| Compound | Symmetry | Theory | Remark | Result |
|---|---|---|---|---|
| S4SnYb2 | Cmmm | r2SCAN | the magnetic order is undecided | maximum local moment m_max 0.32 Bohr magnetons; magnetisation μ_0M 0.04 T; absolute DOS spin polarization at E_F 83 %; energy gain of the FM state over the most stable alternative spin configuration -1 meV per magnetic atom |
| MnO5V2 | Cc | r2SCAN+U | the magnetic order is undecided | maximum local moment m_max 3.92 Bohr magnetons; magnetisation μ_0M 0.97 T; energy gain of the FM state over the most stable alternative spin configuration 1 meV per magnetic atom |